We ran r2SCAN+U on cubic NbNiBa2O6 in Fm-3m, #225 and found that its total magnetic moment per atom is 0.10 μ_B/atom.
We ran HSE06 on monoclinic CeLaBr5 in P21/m, #11 and found that its calculated min. direct gap is 1.32 eV.
We ran r²SCAN on trigonal Zn2Au6Mg in P-3m1, #164 and found that its DOS at the Fermi level is 0.26 per eV per atom.
When orthorhombic Ir2NbYSb2 in Pmn21, #31 is calculated with r²SCAN, the G is 67.1 GPa, the modulus of elasticity in tension is 174 GPa, the ν is 0.30, the mass per unit volume is 10.4 g cm⁻³, the hydrostatic bulk modulus is 142 GPa and the universal elastic anisotropy (A_U) is 0.01.